Calculations on a Bi-on-Ta substitution (Bi_Ta) in NTaV in P3m1 (1 of 9 replaced) with DFT (r2SCAN) yield a cell length a of 2.982 angstrom, a cell length c of 4.793 angstrom, a ⟨d⟩ from the doped site to its 3 NNs of 2.649 angstrom and a relative variation of the volume per atom of 2.741 %. Calculations on AsGa₇InP₇ in Pm (far configuration) with SevenNet-l3i5 (machine-learned potential) (remark: doubtful: the cells may differ in a second way, such as a distortion that only some of them made, so their differences needn't come from the stated change) yield a pairwise interaction energy ΔE_int (positive = repulsive) of 0.038 eV. With DFT (r2SCAN), we obtain for Al₃Fe₄ in I4/mmm a DOS within ~0.2 eV of EF of 0.454 states/eV per atom, a spin polarization near EF of -22.11 % and a maximum site-projected spin moment of 2.654 Bohr magnetons. Calculations on a neutral As vacancy (site 3 of 3) in Al6As5Sb in R3 (48-atom cell) with hybrid DFT (HSE06) yield a theoretical largest energy gap near the Fermi level of 1.500 eV, a theoretical electronic gap between occupied and empty levels of 0.000 eV, a total magnetization of the cell of 1 Bohr magnetons and a maximum site-projected spin moment of 0.055 Bohr magnetons. With vdW-DF2, we obtain for the Co₂Ir₃Ru₂ (100) surface in C2/m (8.7 Å thick layer) a vacuum work function of 4.79 eV. Calculations on the CuK₂NbSe₄ (010) surface in Fddd (6.7 Å thick layer) with hybrid DFT (HSE06) yield a CBM depth below vacuum of 2.58 eV. With HSEsol, we obtain for a neutral Ca vacancy in Ca2Pt4Ga3Al in P-4m2 (30-atom cell) a DOS within ~0.4 eV of EF of 0.338 states/eV per atom. With DFT-PBEsol, we obtain for a neutral Zn antisite on the Ti site (Zn_Ti) in Pd₄Ti₄Zn in I4/mmm (27-atom supercell, referenced to the pure elements) a defect formation enthalpy ΔHf of 0.07 eV. Calculations on CoRh in P3m1 with hybrid DFT (HSE06) yield a DOS within ~0.4 eV of EF of 0.465 states/eV per atom, a spin polarization near EF of -33.96 % and a maximum site-projected spin moment of 2.424 Bohr magnetons. With DFT-PBEsol, we obtain for a K-on-Ca substitution (K_Ca) in ilmenite-type CaO₃Sn (1 of 6 replaced) a total magnetization of the cell of 1 Bohr magnetons and a maximum site-projected spin moment of 0.194 Bohr magnetons. Calculations on the Fe₄Pd₂Pt₃ (100) surface in C2/m (8.0 Å thick layer) with HSE12s yield a DOS within ~0.2 eV of EF of 0.306 states/eV per atom and a maximum site-projected spin moment of 3.667 Bohr magnetons. Calculations on the In₈Sn₃ (100) surface in C2/m (15.3 Å thick layer) with GAM (remark: doubtful: the cells may differ in a second way, such as a distortion that only some of them made, so their differences needn't come from the stated change) yield a vacuum work function of 3.76 eV. Calculations on a nanosheet of In₆S₃Se₂Te in Cm (number of layers: 1) with PBE0@PBE yield a theoretical band gap of 2.85 eV. Calculations on RuFeSi in Cmcm with DFT-PBEsol yield a DOS within ~0.4 eV of EF of 0.905 states/eV per atom, a spin polarization near EF of -19.65 %, a VRH shear modulus G of 99.69 GPa, an aggregate Young's modulus Y (VRH) of 261.6 GPa, a maximum site-projected spin moment of 1.813 Bohr magnetons and a Poisson's ratio (Hill) of 0.312. With hybrid DFT (HSE06), we obtain for Cr₃Pd in Pm3̄n a DOS within ~0.4 eV of EF of 1.052 states/eV per atom. Calculations on Al₃AuZr₂ in R3̄m with LDA (VWN) yield a DOS within ~0.4 eV of EF of 0.729 states/eV per atom. With r²SCAN+D3(BJ), we obtain for a Si-on-P substitution (Si_P) (next to 4 Se) in AlPS₂Se₂ in P222 (1 of 4 replaced) a cell length a of 5.628 angstrom, a b of 5.936 angstrom, a cell length c of 9.703 angstrom, a ⟨d⟩ from the doped site to its 4 NNs of 2.273 angstrom and a relative variation of the volume per atom of -0.276 %. Calculations on the (010) surface of Bi3AsS3 in P21/m (4.1 Å film) with HISS yield an ionization potential (IP) of 5.80 eV. With PBEsol+SOC, we obtain for the (100) surface of CaCo2P2 in P4/nmm (3.8 Å film) a magnetic moment per atom of 0.19 μB per atom. Calculations on Mg₄Zr₅ in I4/mmm with hybrid DFT (HSE06) (remark: doubtful: it includes the strain energy of another functional's geometry) yield a formation energy per atom of 0.08 eV/atom. With MACE-MPA-0 (machine-learned potential), we obtain for a Pd-on-Cu substitution (Pd_Cu) in Cu₂GeTe₄Zn in I4̄2m (1 of 10 replaced) a substitutional energy of 0.00 eV. Calculations on the SbSe₈V₄ (001) surface in F4̄3m (15.3 Å thick layer) with hybrid DFT (HSE06) yield a DOS within ~0.2 eV of EF of 0.110 states/eV per atom, a spin polarization near EF of 19.67 % and a maximum site-projected spin moment of 2.179 Bohr magnetons. With DFT-PBEsol, we obtain for CoGdPb₃ in Fmm2 a cell length a of 6.834 angstrom, a b of 6.838 angstrom, a cell length c of 10.69 angstrom, a density of 11.14 g/cm³, a mean distance to the closest neighbouring atom of 2.629 angstrom and an average Pb nearest-neighbor distance of 2.504 angstrom. With DFT-PBEsol, we obtain for the (001) surface of rock-salt ZrN in Fm-3m (20.5 Å film) an E_surf of 1.61 J m⁻².